Calculated properties

gaseous iodine pentafluoride (IF5), I atom (bonded to 5 F), free molecule / r2SCAN+rVV10 / minimum I–F bond length: 1.83 Å / I-F bond length (max): 1.89 Å